Simulation summary

- BaNiRhCu (space group R3m): DFT (r2SCAN) 400–700 nm absorption cross section per volume of a sphere in water in the small-particle limit 14 μm²/μm³, 700–1350 nm absorption cross section per volume of a sphere in water in the small-particle limit 4.0 μm²/μm³
- Ta3Nb4Zn (space group P4/mmm): DFT (r2SCAN) 400–700 nm absorption cross section per volume of a sphere in water in the small-particle limit 15 μm²/μm³, 700–1350 nm absorption cross section per volume of a sphere in water in the small-particle limit 4.0 μm²/μm³
- Ag4Au3Ga (space group Immm): DFT (r2SCAN) 400–700 nm absorption cross section per volume of a sphere in water in the small-particle limit 35 μm²/μm³, 700–1350 nm absorption cross section per volume of a sphere in water in the small-particle limit 1.6 μm²/μm³
- VNi5Zn4 (space group P4/mmm): DFT (r2SCAN) 400–700 nm absorption cross section per volume of a sphere in water in the small-particle limit 19 μm²/μm³, 700–1350 nm absorption cross section per volume of a sphere in water in the small-particle limit 4.3 μm²/μm³
- KPt5 (space group P6/mmm): DFT (r2SCAN) 400–700 nm absorption cross section per volume of a sphere in water in the small-particle limit 15 μm²/μm³, 700–1350 nm absorption cross section per volume of a sphere in water in the small-particle limit 3.8 μm²/μm³
- Sr2ZnIn3 (space group Pmm2): DFT (r2SCAN) 400–700 nm absorption cross section per volume of a sphere in water in the small-particle limit 27 μm²/μm³, 700–1350 nm absorption cross section per volume of a sphere in water in the small-particle limit 3.6 μm²/μm³
- ScHfPt (space group Pnma): DFT (r2SCAN) 400–700 nm absorption cross section per volume of a sphere in water in the small-particle limit 15 μm²/μm³, 700–1350 nm absorption cross section per volume of a sphere in water in the small-particle limit 5.4 μm²/μm³
- TiTa2Se6 (space group C2/m): r²SCAN+rVV10 400–700 nm absorption cross section per volume of a sphere in water in the small-particle limit 20 μm²/μm³, 700–1350 nm absorption cross section per volume of a sphere in water in the small-particle limit 7.0 μm²/μm³
- Sc2RhGeSi (space group C2/m): DFT (r2SCAN) 400–700 nm absorption cross section per volume of a sphere in water in the small-particle limit 14 μm²/μm³, 700–1350 nm absorption cross section per volume of a sphere in water in the small-particle limit 5.7 μm²/μm³
- CsCl-type LiHg (space group Pm-3m): DFT (r2SCAN) 400–700 nm absorption cross section per volume of a sphere in water in the small-particle limit 13 μm²/μm³, 700–1350 nm absorption cross section per volume of a sphere in water in the small-particle limit 3.0 μm²/μm³
- Au5Zn4Ga (space group P4/mmm): DFT (r2SCAN) 400–700 nm absorption cross section per volume of a sphere in water in the small-particle limit 11 μm²/μm³, 700–1350 nm absorption cross section per volume of a sphere in water in the small-particle limit 2.4 μm²/μm³
- Tb2AuAl6Si4 (space group R-3m): DFT (r2SCAN) 400–700 nm absorption cross section per volume of a sphere in water in the small-particle limit 12 μm²/μm³, 700–1350 nm absorption cross section per volume of a sphere in water in the small-particle limit 6.2 μm²/μm³